According to PBEsol ΔSCF on r2SCAN+rVV10 geometries, a surface O atom (bonded to H and Ga, and to Zr of the adsorbate; 0.2 Å below the adsorbate-free surface's top heavy atom; one of 2 alike) beside the adsorbed product of the step O-H* + ZrCl4 → O-ZrCl3* + HCl on hydroxylated β-Ga2O3(010), with 5.8 terminal OH and 5.8 bridging OH per nm² (coverage 0.73 per nm²) (remark: its lab check passed, but had no case like this; the product may have lower forms) has an O 1s BE (vs. E$_{vac}$ of the adsorbate-free surface, one-point calibration to experiment) of 537.17 eV and an O 1s core-level shift with respect to the substrate line of 1.40 eV.
According to rev-vdW-DF2, chd adsorbed on Ru(0001) precovered with 1.3 dmpd per nm² (1.59 nm² cell, chd: 1,3-cyclohexadiene, dmpd: 2,4-dimethylpentadienyl) (remark: this method missed its lab check on clean surfaces; the clean surface's cell may differ in width) has an E$_{ads}$ − E$_{ads}$(clean surface), positive if weaker of 0.35 eV.
According to r2SCAN with HSE06 band edges, Pd substituting for Al in ordered Ga$_{0.75}$Al$_{0.25}$P (P$\bar{4}$3m) (ordered phase of the alloy) (remark: less sure for a partly filled d or f shell) has an E(+/0) - E$_{VBM}$ of 0.53 eV, an E$_{CBM}$ - E(+/0) of 1.76 eV, an E(0/-) - E$_{VBM}$ of 0.95 eV, an E$_{CBM}$ - E(0/-) of 1.34 eV, an E(-/2-) - E$_{VBM}$ of 1.67 eV and an E$_{CBM}$ - E(-/2-) of 0.62 eV.
According to PBE0-D3(BJ)//ωB97X-D3(BJ), the gas-phase oxidative addition IrH(PF3)3 + N2H4 → IrH(NH2)2(PF3)3 (remark: the same calculation in ωB97M-V missed its lab check on transition metals' reaction enthalpies; a species has a lower, rearranged form; strong spin-orbit coupling is left out; a species is a high-lying triplet, not what would really form) has a reaction enthalpy ΔH$_{r}$ (298 K) of 100.7 kJ mol⁻¹.